scalar-relativistic MP2 predicts that a single gas-phase pair of neutral Lu atoms (lowest electronic state found, relative to the separated-atom limit) (remark: not checked against measurements; far from CCSD(T), as second order isn't enough) has an E<sub>int</sub> at R = 1.5 Å of 23.88 eV, an E<sub>int</sub> at R = 1.6 Å of 15.58 eV and an E<sub>int</sub> at R = 1.8 Å of 6.347 eV.
scalar-relativistic MP2 gives an isolated Ta⁰–Pb⁰ atom pair (lowest electronic state found, relative to the separated-atom limit) (remark: not checked against measurements; lacks spin-orbit coupling, which matters here; less sure, as one determinant describes the pair poorly) an E<sub>int</sub> at R = 1.6 Å of 26.70 eV.